Simulation summary

| Crystal | System | Functional | Remark | ¹⁷O quadrupolar coupling constant C_Q [MHz] | EFG asymmetry parameter η |
|---|---|---|---|---|---|
| InGaZnO₄ quenched into the amorphous state at 3 K ps⁻¹ | O atom (bonded to 2 In and 1 Zn; 3.28 Å from the defect) at an O vacancy holding one H (charge -1; as H on metal; the missing O was bonded to 1 In, 1 Ga and 2 Zn; nearest metals Ga at 1.7 Å, Zn at 1.9 Å, In at 2.4 Å, Zn at 2.5 Å and Ga at 3.5 Å) | r²SCAN | such values missed their lab check; a learned potential made the glass; it may ionize in a larger cell; metals trap two of the electrons, and in HSE06 such forms are almost never as stable as charge +1 | 5.54 | 0.62 |